1. orthorhombic ordered Ta$_{0.5}$Nb$_{0.5}$As in Imm2, no. 44: rSCAN heat of formation -0.73 eV per atom
2. hexagonal ordered Co$_2$In$_{0.5}$Ga$_{0.5}$ in P$\bar{6}$m2, no. 187: MACE-MPA-0 (machine-learned potential) bulk modulus B 167 GPa
3. orthorhombic Cu$_5$Fe$_3$ in Pmm2, no. 25: DFT (PBE) calculated bandgap energy 0.00 eV
4. TiNbSiGe in Pmmm, +3% uniaxial strain along [001]: DFT (PBEsol) average volume per atom 15.6 Å^3/atom